First-principles data

SrPbF6 (R-3, No. 148) by HSE06+BSE => binding energy of the lowest direct exciton 3.325 eV, energy of the lowest bright exciton 3.284 eV, refractive index at 589 nm with excitons 1.522
Mg2YAsO6 (R3), R3 order with 23% unlike pairs by DFT (r2SCAN) => energy relative to the R3 order with 100% unlike pairs 1.995 meV/atom
Hg2RhAl3 (R-3m), at 10 GPa by SCAN+rVV10 => volume 15.8 Å³ per atom
MgCdZn5O7 (R3m, No. 160), external pressure of 10 GPa by mBEEF (remark: doubtful: the differences between the cells may be largely numerical noise or rounding) => theoretical smallest direct gap 1.022 eV